Calculated properties

gaseous CrO2H2
functional: PBE0-D3(BJ)
Cr-O distance (centre to ligand): 1.535 Å
Cr-H distance (centre to ligand): 1.570 Å
intrinsic atomic orbital charge on the central Cr: 1.23 e
Bader charge on the central Cr: 1.83 e